Computed values

Formula; Space group; Case; Method; Result
tetragonal zinc tin arsenide; P-4m2; -; DFT (LDA); bulk modulus 65 GPa
tetragonal O6PbSc2Sr; P4/mmm; at 2 GPa; DFT (r2SCAN); volume 13.7 Å³ per atom